Calculated properties

* rhombohedral CuNi2TeO6 (R3), neutral nickel on the tellurium site, 40-atom cell, from the pure elements: r2SCAN (remark: doubtful) formation energy E_f 1.7 eV
* Co2Ni3Cu (P-3m1), neutral Ni vacancy, 36-atom cell, from the pure elements: PBEsol formation energy E_f 1.7 eV
* monoclinic NiCu7 (P2/m), neutral vacancy on the copper sublattice (site 2 of 5), 32-atom cell, Ni-rich: SevenNet-l3i5 (machine-learned potential) formation energy E_f 0.9 eV
* orthorhombic Sr2HfTe4 (Pbam), neutral oxygen at an interstitial site, 28-atom cell, from the pure elements: vdW-DF2 (remark: doubtful: it includes the strain energy of another functional's geometry) formation energy E_f -2.5 eV